Formula  System  Functional  Remark  Isotropic hyperfine constant A_iso of ¹¹⁵In [MHz]  Weakest principal hyperfine coupling to the indium-115 nucleus [MHz]  Second-strongest principal hyperfine coupling to the indium-115 nucleus [MHz]  Principal value of A(¹¹⁵In) with the largest magnitude [MHz]
InGaZnO4 (amorphous, low density, 4.75 g/cm³)  In atom (neighbours O at 2.06, 2.12 and 2.12 Å; nearest metal Zn at 3.10 Å; 1.82 Å from the defect) with the most spin in its sphere at an O vacancy (charge +1; the missing O was bonded to 1 In, 1 Ga and 1 Zn; nearest metals In at 1.8 Å, Zn at 2.0 Å, Ga at 2.8 Å, In at 3.6 Å and Zn at 4.0 Å)  LAK on r2SCAN geometries  not checked against measurements; a learned potential made the glass; the isotropic part lacks core polarization; this form is never the stable one in HSE06  4119  4007  4012  4337